Computed values

## Sr4Al2TaNbO12 (I4/mmm)
r²SCAN+rVV10 results
remark: without LO-TO splitting
highest zone-center phonon frequency: 979 cm-1

## TaInS2 (P63/mmc)
PET-MAD-S 1.6 (machine-learned potential) results
volume: 20.9 Å³/atom

## rhombohedral strontium magnesium bromide (SrMgBr4) (No. 166)
LDA (VWN) results
mean electron effective mass: 0.28 m_e

## SnPtS2Se2 (Pm), +3% biaxial strain in the (001) plane
PET-OMAD-S+D3(BJ) (machine-learned potential) results
energy relative to the unstrained cell: 15.61 meV/atom
mean in-plane stress, positive in tension: 4.270 GPa

## orthorhombic Fe-Rh-In compound Fe3Rh4In (No. 47)
PBEsol results
formation energy: -0.05 eV/atom

## Ba2La3Ni3Si4 (P-62m)
PBE results
largest spin moment on one atom: 0.000 μB

## Nb2O5 (P21/m), +2.4% uniaxial strain along [100]
PET-OMAD-S+D3(BJ) (machine-learned potential) results
remark: doubtful: it relaxed to a cell whose proportions differ from the given one's by over 8%
energy relative to the unstrained cell: 2.178 meV/atom
uniaxial stress, positive in tension: 1.590 GPa

## Ge2Si (P3m1), +4.5% biaxial strain in the (0001) plane
Tersoff (force field) results
energy relative to the unstrained cell: 49.05 meV/atom
mean in-plane stress, positive in tension: 7.448 GPa

## tetragonal silver indium iron telluride (AgInFe2Te4) (No. 121), +1.5% (001) biaxial strain
MACE-MPA-0 (machine-learned potential) results
volume: 31.6 Å³/atom

## tetragonal ordered Zn0.5Cd0.5O (No. 123), +3.6% (100) biaxial strain
LDA results
volume: 11.6 Å³/atom

## rhombohedral molybdenum lead sulfide (Mo6PbS8) (No. 148), -1.2% (0001) biaxial strain
PBEsol results
energy relative to the unstrained cell: 2.472 meV/atom
mean in-plane stress, positive in tension: -1.780 GPa

## tetragonal cerium zirconium oxide (Ce3ZrO8) (No. 123)
PBE+U results
mean electron effective mass: 3.20 m_e

## tetragonal ordered Sc0.5Ga0.5YN2 (No. 111)
PBE results
mean electron effective mass: 0.29 m_e

## tetragonal barium titanium tin oxide (Ba2TiSnO6) (No. 139), in the unit cell of Sr2TiSnO6
LDA results
lowest optical phonon at the zone centre (negative if imaginary): 127.5 cm⁻¹
mean electronic relative permittivity: 5.169
long-wavelength refractive index (mean over directions): 2.273
birefringence (extraordinary less ordinary index): -0.002

## orthorhombic ordered Cd0.1Zn0.9 (No. 38)
r²SCAN results
remark: doubtful: the k-mesh, or the interpolation on it, may be too coarse
density of states within about 0.2 eV of the Fermi level: 0.223 states/eV per atom

## tetragonal ordered Hf0.25Zr0.75S2 (No. 121), P = 0.5 GPa
PBE results
calculated band gap: 0.95 eV

## cubic barium titanium oxide, (001) biaxial strain, ε_∥ = +1.5%, ε_⊥ = 0
optB86b-vdW results
remark: doubtful
hole mass (harmonic mean over directions): 1.152 m_e

## 4H-elemental silver
r²SCAN results
density of states within about 0.2 eV of the Fermi level: 0.266 states/eV per atom

## monoclinic diantimony pentoxide (Sb2O5) (No. 14)
HSE06@PBE results
calculated smallest direct gap: 1.853 eV

## rhombohedral ordered Sc0.8In0.2N (No. 166), -1.5% (0001) biaxial strain
PET-MAD-S 1.6 (machine-learned potential) results
volume: 11.2 Å³/atom

## PbZrO3 (P4mm)
PBE results
mean electron effective mass: 0.32 m_e

## orthorhombic copper bismuth oxide (CuBiO2) (No. 71), -2.25% (010) biaxial strain
r²SCAN results
mean electron effective mass: 0.37 m_e

## trigonal Al4N3Sb (No. 156)
vdW-DF-cx results
remark: doubtful: it includes the strain energy of another functional's geometry
formation energy: -0.80 eV/atom

## hexagonal Ge3Ni6Si3Ti (No. 187)
PBEsol results
volume: 12.3 Å³/atom